Computed values

Calculations on monoclinic LaSbS₂Br₂ [#14] with HSEsol yield a calculated VBM–CBM gap of 3.0 eV.